Computed values

According to r2SCAN+rVV10, the reaction GaCl(g) → GaCl* (adsorption of a growth species) on clean InAs(001)-β2(2×4) (2.96 nm² cell) (remark: not checked against measurements) has an adsorption energy E$_{ad}$ (more negative means stronger binding) of -1.51 eV. According to DD-r2SCAN, a Sn–Y defect pair (Sn$_{Hf}$–Y$_{Hf}$) in monoclinic HfO$_{2}$ (P2$_{1}$/c) (in its lowest form at each charge) (remark: not checked against measurements) has a charge-state transition level (1+/0) referenced to the VBM of 0.76 eV, a pressure coefficient of ε(+1/0) − E$_{V}$ of -4 meV/GPa and a pressure coefficient of the depth of the (+1/0) charge transition level below the conduction band edge of 12 meV/GPa. According to G0W0@r2SCAN + r2SCAN relaxation energies, substitutional Ni on the Y site in rhombohedral YOF (remark: less sure for a partly filled d or f shell; an unsure finite-size correction; the carriers may be the host's own; a charge may not be stable; the host's gap may be too narrow; not converged with the cell's size; not checked against measurements) has a charge-state transition level (2−/3−) referenced to the VBM of 7.01 eV. According to r2SCAN, a P–S defect pair (P$_{Ge}$–S$_{Ge}$) in α-Ge (at the measured lattice, charge +1, C3v symmetry, local vibrational mode: the 2nd highest of 2, 2-fold degenerate) has a fractional contribution of the defect's sulfur atom to the kinetic energy of the mode of 0.64, a maximum kinetic energy distribution (KED) fraction among the 3 germanium atoms 2.37 Å from the defect's sulfur of 0.07, a 2nd largest fractional contribution to the mode kinetic energy among the 3 Ge neighbours 2.37 Å away from the S of the defect of 0.07 and a kinetic energy fraction of the mode localised on the 3rd largest contributor of the 3 Ge neighbours at 2.37 Å from the defect S of 0.07. At the HSE06 level, a Li–vacancy defect pair (Li$_{Mg}$–V$_{Mg}$) in periclase (MgO) (charge -1, spin 1, about C2v symmetry, nucleus: Mg with 6 O at 2.02 to 2.20 Å, 2.2 Å from the atom with the most spin, mean of 2 alike) shows a C$_{Q}$(²⁵Mg) of 6.31 MHz, an EFG asymmetry (V$_{xx}$ − V$_{yy}$)/V$_{zz}$ of 0.10, a ∫(ρ↑ − ρ↓) dV over the atom's Voronoi cell of 0.011 electrons, a net s-electron spin within the atom's projector augmented-wave sphere of -0.002 electrons, a p contribution to the site's PAW-sphere spin magnetisation of 0.002 electrons and a d-projected spin magnetization within the atom's PAW sphere of 0.003 electrons. According to transition-state theory on RPBE with PBEsol's prefactor, a single Bi adatom at a close-packed step on the Ta(110) surface (remark: the same calculation in r2SCAN+rVV10 missed its lab check on barriers) has a per-path rate constant for interlayer hopping down the step at 25 °C of 0.32 s⁻¹, a per-path rate constant for interlayer hopping down the step at 100 °C of 110 s⁻¹, a per-path rate constant for interlayer hopping down the step at 250 °C of 87000 s⁻¹ and a per-path rate constant for interlayer hopping down the step at 400 °C of 3.5e+06 s⁻¹. At the r2SCAN level, an As dangling bond (backed by three Ga) with added OH near the interface of HfO2 on GaAs(110) (1.1 Å into the GaAs from interface 2, the lower (110) face of GaAs against HfO2) (remark: one site in one model; one charge is only metastable; a lower structure may be missing; the passivant also bonds to other atoms; the passivant doesn't stay bonded at the defect; the defect moves or rebonds away from this site; its depth differs with its charge; the same calculation in HSE06 missed its lab check) shows an ε(0/-1) − E$_{VBM}$, GaAs of -0.68 eV. At the PBEsol level, diffusion of the interstitial N along the coincidence interface of tetragonal MoSi2(110) with Ta-terminated WC-type TaN(0001) (matched at 4:9 surface cells, rotated by 0.1°, TaN strained by 2.8% and 2.5%) (remark: the same calculation in r2SCAN missed its lab check; an idealized interface) shows a migration barrier along [-111] of 2.17 eV, an E$_{m}$ in the plane, perpendicular to [-111] of 2.39 eV, a lowest-direction migration energy relative to bulk of 1.23 eV and a migration barrier in the easiest direction minus the bulk's, plus the segregation energy of -2.91 eV. According to rev-vdW-DF2, the reaction Si3H8* → SiH3SiH2SiH2* + H* on Co/Si-terminated CoSi(100) precovered with 2.6 acac per nm² (1.56 nm² cell, acac: acetylacetonate) (remark: this method missed its lab check on clean surfaces' barriers; the clean surface's cell may differ in width; the clean surface's value is doubtful) has an E$_{TS}$(covered) − E$_{TS}$(clean), both relative to the gas phase of 2.37 eV. According to r2SCAN+rVV10//rev-vdW-DF2, cleavage of SiH$_{4}$* into SiH$_{3}$* and H* on NiSi(111) with Ni/Si termination and 1.9 preadsorbed EtCp per nm² (1.54 nm² cell) (remark: the same calculation in rev-vdW-DF2 missed its lab check on clean surfaces' barriers; the saddle has no imaginary mode on a rigid slab) has an E$_{a}$ of the reverse step, with the products adsorbed apart as the reference of 1.49 eV and a saddle-point energy with respect to the gaseous reactant of -0.18 eV. At the r2SCAN+rVV10 level, a ferroelectric Pca2_1 Hf$_{0.5}$Zr$_{0.5}$O$_{2}$(001) film sandwiched between Ti-terminated TiN(111) electrodes under short-circuit conditions (8 cation planes thick, ordered alloy, rock-salt TiN strained to fit the film, abrupt single-domain model, polarization counted from cubic fluorite, with Ru in place of the metal of the electrode's first plane at its top interface, polarized away from the top interface) (remark: not checked against measurements; the film became distorted at an interface; the reference film became distorted at an interface) shows a top-interface electron barrier change from the unmodified interface of 0.41 eV. At the HSE06 level, a Zn–Na defect pair (Zn$_{Si}$–Na$_{i}$) in diamond cubic Si (net spin 1 μB at charge 0 and 0 μB at charge -1) (remark: from an extrapolated curve; such barriers missed their lab check, and real ones can be far lower) shows a classical e⁻ capture barrier (CCD curve crossing, q$_{initial}$ = 0) of 0.35 eV, a Marcus activation energy for electron capture by the defect in charge state 0 of 0.64 eV, a height of the crossing point above the initial-state minimum in the configuration coordinate diagram, hole capture at q = -1 of 0.09 eV and a Marcus barrier for hole capture in charge state -1 of 0.02 eV.